Simulation summary

We ran binary-encounter-Bethe (BEB) theory on Hartree-Fock orbitals with an ωB97M-V threshold on gaseous TiH2F (name: fluorodihydridotitanium) (remark: not checked against measurements; Hartree-Fock's electronic state may differ from DFT's; an electronic state is unsure) and found that its maximum total EI cross section is 5.30 Å² and its position of the maximum in the electron ionisation cross-section is 82 eV.
When the Σ55 (9-52)[11-2] symmetric tilt grain boundary in fcc Ir is calculated with r²SCAN (remark: not checked against measurements), the work of separation into two free surfaces is 4.58 J/m².
We ran rev-vdW-DF2 on the band of the bend of OH bonded to Si (the 2nd highest in wavenumber of 3 such; one mode per cell) at the reacting site after the step O-H* + HfCp(NMe2)3 → O-Hf(C5H5)(NMe2)2* + HNMe2 on hydroxylated α-cristobalite SiO₂(101) (single silanols, 4.9 OH/nm²) (cell area 1.6 nm²) (remark: such values missed their lab check in r2SCAN+rVV10; the product may have lower forms) and found that its harmonic vibrational wavenumber ν̃ is 1035 cm⁻¹.
We ran LAK with a full core hole on r2SCAN geometries on an O atom (neighbours Ga at 1.84 Å (which has 4 O), Zn at 1.94 Å (4 O), In at 2.08 Å (5 O); 3.29 Å from the defect) at an O vacancy (charge 0; the missing O was bonded to 1 In, 1 Ga and 1 Zn; nearest metals Zn at 1.6 Å, Ga at 1.8 Å, In at 2.5 Å, Zn at 2.6 Å and In at 3.1 Å) in a-InGaZnO₄ at a low density of 5.24 g/cm³ (remark: such values missed their lab check; a learned potential made the glass) and found that its O K-edge XANES onset shift (same atom, with defect minus without) is -0.25 eV and its E_centroid(with defect) − E_centroid(without defect) for the same atom's O K-edge absorption is 0.14 eV.